{"compound": "CoAl2", "space_group": "Fddd", "method": "r2SCAN meta-GGA", "nearest neighbours (Co–Al) [Å]": 2.41}
{"compound": "Sr2Au2Sn3", "space_group": "Cmcm", "method": "r2SCAN meta-GGA", "electrons per atom (filled shells, Au 5d)": 9.7, "band centre from the Fermi level (filled shells, Au 5d) [eV]": -4.51, "electrons per atom (filled shells, Sn 5s)": 1.6, "band centre from the Fermi level (filled shells, Sn 5s) [eV]": -7.37, "electrons per atom (filled shells, Sn 5p)": 3.3, "band centre from the Fermi level (filled shells, Sn 5p) [eV]": -2.43}
{"compound": "Tl2YScS4", "space_group": "P2/m", "method": "r²SCAN+rVV10", "field gradient Vzz (Y) [×10²¹ V/m²]": 2.10, "field gradient's asymmetry (Y)": 0.56, "field gradient Vzz (Sc) [×10²¹ V/m²]": 0.62, "field gradient's asymmetry (Sc)": 0.22, "quadrupole coupling size (Sc) [MHz]": 3.29, "highest NQR line (Sc) [MHz]": 0.701}
{"compound": "Ca3BiP", "space_group": "P4/mbm", "method": "r²SCAN+rVV10", "mean Bader basin volume (Ca) [Å³]": 16.2, "mean Bader basin volume (Bi) [Å³]": 66.3, "mean Bader basin volume (P) [Å³]": 39.7}
{"compound": "BaB2S6", "space_group": "Cmce", "method": "r2SCAN meta-GGA", "electron density of states mass [m_e]": 2.7, "effective density of conduction states at 300 K [per cm³]": 1.1e+20, "distance to the next conduction band [eV]": 0.09, "hole mass [m_e]": 0.97, "hole density of states mass [m_e]": 0.96, "effective density of valence states at 300 K [per cm³]": 2.4e+19}
{"compound": "Ru6GaAl5", "space_group": "Immm", "system": "ruthenium-99 Mössbauer spectra", "method": "r2SCAN meta-GGA", "mean isomer shift against Ru metal [mm/s]": -0.41}
{"compound": "CaAgAu2Zn2", "space_group": "P-3m1", "method": "r2SCAN meta-GGA", "plasma frequency [eV]": 6.12, "rms Fermi velocity [×10⁵ m/s]": 9.17, "resistivity times mean free path [×10⁻¹⁶ Ω m²]": 12.8, "lowest plasma frequency [eV]": 4.64, "highest plasma frequency [eV]": 6.74, "resistivity times mean free path along best axis [×10⁻¹⁶ Ω m²]": 10.8}
{"compound": "C4H12AlF5N10", "space_group": "Fdd2", "method": "r²SCAN+rVV10", "electron mass (along c) [m_e]": 3.9, "electron mass (along a) [m_e]": 16, "electron mass (along b) [m_e]": 17}
{"compound": "Mg3Ag3Zn2", "space_group": "Immm", "method": "r2SCAN meta-GGA", "volume [Å³/atom]": 17.1}
{"compound": "LiGaV4O8", "space_group": "I-4", "method": "r²SCAN+U", "quadrupole coupling size (Ga) [MHz]": 0.856, "highest NQR line (Ga) [MHz]": 0.459, "field gradient Vzz (V) [×10²¹ V/m²]": -6.89, "field gradient's asymmetry (V)": 0.23, "quadrupole coupling size (V) [MHz]": 8.67, "highest NQR line (V) [MHz]": 1.85}
{"compound": "CdNiSnO4", "space_group": "Imma", "method": "r²SCAN+U", "field gradient Vzz (Sn) [×10²¹ V/m²]": -11.3, "field gradient's asymmetry (Sn)": 0.74}
{"compound": "LaInO3", "space_group": "Imma", "method": "HSE06 hybrid DFT", "calculated band gap [eV]": 4.23}